- monoclinic HfO2, Mo-on-Hf substitution, charge -3, spin 1/2, about C1 symmetry, nucleus: O with 3 Hf at 2.09 to 2.19 Å and 1 Mo at 2.17 Å, 2.17 Å from the atom with the most spin: PBEsol on HSE06 geometries (remark: this charge is never the stable one) ¹⁷O isotropic hyperfine coupling constant 2.84 MHz, b(¹⁷O) in A∥ = a + 2b -3.66 MHz, eQV_zz/h at the ¹⁷O nucleus -1.59 MHz, net spin within the atom's Voronoi cell 0.040 electrons
- monoclinic ZrO2 (space group P21/c, monoclinic), Sn-on-Zr substitution, charge +1, spin 1/2, about C1 symmetry, nucleus: O with 1 Sn at 2.03 Å and 2 Zr at 2.06 to 2.17 Å, 2.75 Å from the atom with the most spin: r²SCAN on HSE06 geometries (remark: in a test radical the isotropic part was over 25% off the all-electron value) ¹⁷O isotropic hyperfine coupling constant -4.33 MHz, b(¹⁷O) in A∥ = a + 2b -6.07 MHz